First-principles data

Calculations on Ca7ZnV8O16 (C2/m, #12) with r2SCAN meta-GGA yield an average volume per atom of 11 Å³ per atom.

With r2SCAN+rVV10, we obtain for Cu2Te3 (C2/m) an average volume per atom of 23 Å³ per atom.